DFT results

compound  space group  system  method  result
zincblende BP  F-43m  Co interstitial  hybrid DFT (HSE06)  shortest Co–B bond length, q = 0 2.02 Å; shortest Co–B bond length, q = -1 2.01 Å
cubic BAs  F-43m  Co interstitial  hybrid DFT (HSE06)  shortest Co–B bond length, q = +1 2.12 Å; shortest Co–B bond length, q = 0 2.09 Å